Ir in No. 225, stretched along [100] with all other stress components relaxed to a constant 8 GPa hydrostatic pressure, stress and strain in excess of their hydrostatic values / DFT-r2SCAN (remark: past the first instability in r2SCAN) / ε_trans (⊥ load, ⊥ [010]) at ε_axial = +12.5%: -2.9 % / ε_trans (⊥ load, ⊥ [010]) at ε_axial = +15%: -3.4 % / ε_trans (⊥ load, ⊥ [010]) at ε_axial = +17.5%: -3.9 % / ε_trans (⊥ load, ⊥ [010]) at ε_axial = +20%: -4.4 % / ε_trans (⊥ load, ⊥ [010]) at ε_axial = +22.5%: -4.9 % / ε_trans (⊥ load, ⊥ [010]) at ε_axial = +25%: -5.3 %